Calculated properties

DD-PBE0 run on interstitial oxygen in amorphous indium gallium zinc oxide (In:Ga:Zn = 1:2:1), site relaxing to a peroxide at q = 0, with O–Ga = 1.97 Å and O–Zn = 2.06 Å on one O, O–In = 2.15 and 2.16 Å on the other (remark: a learned potential made the glass; not checked against measurements, and a related check on crystals missed; a single hole may be bound too weakly; one site in one model) finished: (0/-1) acceptor level below the conduction band = 0.54 eV, (-1/-2) double acceptor level below the conduction band = 1.99 eV, (0/-1) acceptor level above the valence band = 3.28 eV, (-1/-2) double acceptor level above the valence band = 1.82 eV
r2SCAN+rVV10 run on O-precovered Ru(0001) (0.25 ML, hcp sites, 2×2), surface Ru atom (bonded to 9 Ru, and to Cl of the adsorbate; 1.2 Å below the adsorbate-free surface's top heavy atom; one of 2 alike) beside reacted PCl3 (split into ClP (on O and Ru) and 2 × Cl (on Ru)), surface coverage 0.99 nm⁻² (remark: other products may be lower) finished: shortest Ru–Ru bond = 2.57 angstrom, max. Ru-Ru bond distance = 2.72 angstrom, ruthenium–chlorine bond distance to the adsorbate = 2.47 angstrom
r2SCAN meta-GGA run on V_O in amorphous In-Ga-Zn-O (In:Ga:Zn = 2:1:2 at. ratio), 161-atom supercell, sample 7 (remark: a learned potential made the glass; not checked against measurements) finished: all-O-site mean energy relative to the global minimum found, q = +2, each site only locally optimized = 1.51 eV, standard deviation of the energy over all oxygen sites, charge +2, each only locally relaxed = 0.67 eV
r2SCAN+rVV10 run on W(110) (clean surface), tetrakis(dimethylamido)hafnium adsorbed on a full inhibitor layer of acetic acid (bound by AcOH → C2H3O2* + ½ H2; 7.4 per nm²), 1.48 nm² supercell (remark: not checked against measurements) finished: energy of molecular adsorption, with negative values meaning bound = -0.60 eV